First-principles data

Task: estimate the HSE result for Be on Si's site next to Sc on Si's site in 4H-SiC (P63mc) (4H polytype, charge 0, spin 1/2, on the quasi-cubic site of Si and the quasi-cubic site of Si, about C1 symmetry, nucleus: Si with 4 C at 1.85 to 1.90 Å, 4.01 Å from the atom with the most spin, mean of 2 alike) (remark: the isotropic part lacks core polarization).
Answer: isotropic ²⁹Si hyperfine coupling a -13.2 MHz and axial ²⁹Si hyperfine coupling b (A∥ = a + 2b) -1.54 MHz

Task: estimate the r²SCAN on HSE06 geometries result for the complex formed by the Cr interstitial and substitutional Zn (Cr_i–Zn_Si) in Si (charge +1, spin 3/2, about C3v symmetry, nucleus: Si with 4 Si at 2.34 to 2.40 Å and 1 Cr at 2.57 Å, 2.57 Å from the atom with the most spin, mean of 3 alike) (remark: may be spin-contaminated; the isotropic part lacks core polarization).
Answer: isotropic ²⁹Si hyperfine coupling a 6.70 MHz and axial ²⁹Si hyperfine coupling b (A∥ = a + 2b) 1.39 MHz

Q: What does PBEsol on HSE06 geometries give for substitutional Se on the N site (SeN) in beta-Si3N4 (charge -2, spin 1/2, on the N site with 3 Si at a mean 1.74 Å, about C1 symmetry, nucleus: Si with 4 N at 1.71 to 1.74 Å, 3.02 Å from the atom with the most spin) (remark: this charge is never the stable one; the isotropic part lacks core polarization)?
A: The isotropic ²⁹Si hyperfine coupling a is -63.6 MHz and the axial ²⁹Si hyperfine coupling b (A∥ = a + 2b) is -2.84 MHz.